Within DFT-HSE06, an O vacancy near the monoclinic-ZrO2(001)/amorphous-SiO2 interface (site in the amorphous SiO2 film, 3.5 Å off interface 2, CN = 2 (Si)) (remark: one site in one model) is found to have a total spin magnetization in charge state +2 of 0.00 μB and a smallest Si-Si interatomic distance across the vacant site (charge state +2) of 4.49 angstrom.

Within DFT-HSE06, interstitial Zn near the interface of amorphous HfO2 on amorphous In3GaZn2O8 (0.2 Å into the amorphous HfO2 from interface 2, bonded to 4 O at charge +2) (remark: one site in one model) is found to have a total spin magnetization in charge state +2 of 0.00 μB, a Zn–O bond length, the shortest bond of the Zn atom, in charge state +2 of 1.903 angstrom and an intrinsic atomic orbital (IAO) partial charge of Zn in charge state +2 of 1.56 e.

Within DFT-HSE06, an O vacancy with 2 F atoms added near the interface between orthorhombic HfO2(100) and amorphous SiO2 (depth into orthorhombic HfO2 from interface 1: 0.7 Å) (remark: one site in one model) is found to have a total spin magnetization in charge state -1 of 1 μB and a Hirshfeld spin on the main spin-bearing atom, Hf, q = -1 of 0.36 μB.

a near-interface V_As–F defect at Al2O3 on the cation-terminated In0.5Ga0.5As(001) surface (7.9 Å inside In0.5Ga0.5As from interface 1, the cation-terminated top In0.5Ga0.5As (001) surface capped by Al2O3) was studied in DFT-HSE06 (remark: one site in one model), where its total spin magnetization in charge state +2 equals 0.00 μB, its F–In bond length, the shortest bond of the F atom, in charge state +2 equals 2.206 angstrom and its intrinsic atomic orbital (IAO) partial charge of F in charge state +2 equals -0.55 e.